Computed values

ordered Mg₀.₅Zn₀.₅S (R3m, #160) | PET-MAD-S 1.6 (machine-learned potential) | E_f: -1.33 eV atom⁻¹
InGa₂Al₃As₄Bi₂ (Cm, #8) | DFT (r2SCAN) | frequency of the highest optical mode at Γ in the computed cell: 351.8 cm^-1
Zn5S2Se3 (Imm2), +2.4% uniaxial strain along [010] | DFT-PBEsol | static k value: 10.0
CaAgPO₄ (I-4, #82) | DFT-PBEsol | calculated smallest valence-to-conduction band gap at the same k-point: 2.745 eV
Ru₂PtCuAl₂ (C2, #5) | DFT (r2SCAN) | λ: 0.393 | electron mean free path at 300 K: 5.547 nm
W₂Co₃Al (Cmmm, #65) | PET-OMat-S (machine-learned potential) | average volume per atom: 12.7 A^3/atom
BeZn3Se4 (I-42m) | DFT-PBEsol | E_f: -0.69 eV atom⁻¹
Ag₂LiRhH₆ (P-3m1, #164) | hybrid DFT (HSE06) | calculated band-gap energy: 1.81 eV
PtZn₂Ga (P4/mmm, #123) | DFT-PBEsol | density of states N(E) averaged over approximately EF ± 0.2 eV: 0.234 states/eV per atom | G_Hill: 35.83 GPa | Young's modulus E in the Hill approximation: 98.58 GPa | C11: 134.3 GPa | C12: 129.2 GPa | C13: 101.2 GPa
In₃GaAlSb₅ (Cm, #8) | DFT-PBEsol | lowest zone-center optical phonon frequency (negative if imaginary): 36.28 cm^-1
Mg4NiRh (Cmmm), -2% biaxial strain in the (010) plane | DFT (r2SCAN) | average volume per atom: 16.3 A^3/atom
CdRuF6 (R-3) | SevenNet-l3i5 (machine-learned potential) | average volume per atom: 15.7 A^3/atom
rhombohedral nickel subsulfide | hybrid DFT (HSE06) | density of states N(E) averaged over approximately EF ± 0.2 eV: 0.317 states/eV per atom
Al₃GaN₃P (Cm, #8) | DFT-PBEsol | E_f: -0.81 eV atom⁻¹
LiNbO3-type zinc metagermanate (R3c, #161) | DFT-PBEsol (remark: without LO-TO splitting) | highest Γ-point phonon frequency: 716 cm^-1
NaRuPb₂O₆ (R3, #146) | DFT (r2SCAN) (remark: doubtful: two programs disagree under PBEsol) | mean distance to the closest neighbouring atom: 2.046 Å | lattice parameter c: 14.64 Å | mean Ru-site bond distance (CN = 6): 1.944 Å